DFT results

Task: estimate the hybrid DFT (HSE06) result for N migration by the interstitial mechanism in ZrSiO4 [I41/amd] (path: the lowest for long-range travel, charge +3) (remark: not checked against measurements).
Answer: lowest principal value of the saddle's elastic dipole less the ground state's orientation average (positive if it expands the crystal) -1.3 eV, middle principal value of the saddle's elastic dipole less the ground state's orientation average (positive if it expands the crystal) 4.7 eV and highest principal value of the saddle's elastic dipole less the ground state's orientation average (positive if it expands the crystal) 8.5 eV

Q: What does DFT (r2SCAN) give for Pd migration by the vacancy mechanism in rock-salt ZrN [Fm-3m] (path: the lowest for long-range travel, on Zr's site, paired with a vacancy of Zr) (remark: a rival form or path lies close; not checked against measurements)?
A: The lowest principal value of the saddle's elastic dipole less the ground state's orientation average (positive if it expands the crystal) is -3.4 eV, the middle principal value of the saddle's elastic dipole less the ground state's orientation average (positive if it expands the crystal) is 5.4 eV and the highest principal value of the saddle's elastic dipole less the ground state's orientation average (positive if it expands the crystal) is 17.3 eV.